[r2SCAN] Mo₂N₃Y in No. 189: crystallographic density D_x = 7.29 g cm⁻³, formation energy with respect to competing phases = 52 meV/atom, cohesive energy per atom = 5.96 eV atom⁻¹, Fermi-level density of states = 0.14 per eV per atom
[r2SCAN+rVV10] CoTe₅Zn₃ in No. 6: crystallographic density D_x = 6.24 g cm⁻³, formation energy with respect to competing phases = 51 meV/atom, cohesive energy per atom = 2.88 eV atom⁻¹, Fermi-level density of states = 0.14 per eV per atom
[r2SCAN+rVV10] CuHfO₅Sn in No. 19: crystallographic density D_x = 7.89 g cm⁻³, formation energy with respect to competing phases = 135 meV/atom, cohesive energy per atom = 5.81 eV atom⁻¹
[r2SCAN+U] Ca₃O₆Ti₂ in No. 12: crystallographic density D_x = 3.68 g cm⁻³, formation energy with respect to competing phases = 156 meV/atom
[r2SCAN] Na2Hg2O2(O2) in P-1: crystallographic density D_x = 7.10 g cm⁻³, formation energy with respect to competing phases = 71 meV/atom, cohesive energy per atom = 2.59 eV atom⁻¹
[r2SCAN] BaNb2Co2As4 in Imma: crystallographic density D_x = 6.56 g cm⁻³, formation energy with respect to competing phases = 85 meV/atom, cohesive energy per atom = 4.60 eV atom⁻¹, Fermi-level density of states = 0.53 per eV per atom
[r2SCAN] O₄SnSr₃ in No. 36: crystallographic density D_x = 5.39 g cm⁻³, formation energy with respect to competing phases = 50 meV/atom, cohesive energy per atom = 5.09 eV atom⁻¹
[r2SCAN] GaO₂Ta in No. 187: crystallographic density D_x = 8.80 g cm⁻³, formation energy with respect to competing phases = 339 meV/atom, cohesive energy per atom = 5.99 eV atom⁻¹, Fermi-level density of states = 0.39 per eV per atom
[r2SCAN] GdN₄NbSi in No. 9: crystallographic density D_x = 5.40 g cm⁻³, formation energy with respect to competing phases = 131 meV/atom, cohesive energy per atom = 6.20 eV atom⁻¹
[r2SCAN] B7C6N7 in R3m: crystallographic density D_x = 3.50 g cm⁻³, cohesive energy per atom = 6.95 eV atom⁻¹
[r2SCAN+U] RbTlFeCrVO5(PO4) in C2/m: crystallographic density D_x = 4.75 g cm⁻³, formation energy with respect to competing phases = 10 meV/atom
[r2SCAN+U] NbV2O6 in P21212: crystallographic density D_x = 5.02 g cm⁻³, formation energy with respect to competing phases = 7 meV/atom
[r2SCAN] NbP₂S₆V in No. 5: crystallographic density D_x = 3.20 g cm⁻³, formation energy with respect to competing phases = 118 meV/atom, cohesive energy per atom = 4.25 eV atom⁻¹
[r2SCAN+U] AlB₂O₆V in No. 148: crystallographic density D_x = 3.84 g cm⁻³, formation energy with respect to competing phases = 0 meV/atom
[r2SCAN] CoMn₃Sc₂ in No. 63: crystallographic density D_x = 5.54 g cm⁻³, formation energy with respect to competing phases = 33 meV/atom, cohesive energy per atom = 3.90 eV atom⁻¹, Fermi-level density of states = 0.65 per eV per atom
[r2SCAN] Ba₄CoS₅ in No. 62: crystallographic density D_x = 4.36 g cm⁻³, formation energy with respect to competing phases = 44 meV/atom, cohesive energy per atom = 4.77 eV atom⁻¹